Calculated properties

## Cd2Zn8S8TeSe (Pm), +1.5% uniaxial strain along [100]
DFT (PBEsol) results
calculated smallest direct gap: 0.493 eV

## diamond (carbon)
GW (G₀W₀@LDA) results
calculated smallest direct gap: 7.340 eV
measured: smallest direct gap 7.3 eV (diamond, Γ25'v to Γ15c)